the LaTe(100)/TiSi(210) interface was studied in r²SCAN+rVV10, where its work of interfacial separation equals 1.37 J m-2, its smallest cross-interface atomic separation equals 2.91 Å and its contact potential V$_{c}$ equals -1.36 eV. the cubic PbTiO$_{3}$(100)/Ba$_{2}$ZnO$_{3}$(001) interface was studied in r²SCAN+rVV10, where its work of interfacial separation equals 1.79 J m-2, its smallest cross-interface atomic separation equals 1.84 Å and its interface dipole equals 1.56 eV.